DFT results

GaN(10-10) terminated by one OH per top Ga and one H per top N, after OH→F substitution of 6.1 per nm², cell area 0.99 nm² by r2SCAN+rVV10 (remark: from a provisional projection) → bond-averaged F-Ga ICOHP for added F atoms with Ga coordination number 1 -7.03 eV, average F–Ga ICOBI of added F atoms coordinated to 1 Ga 0.65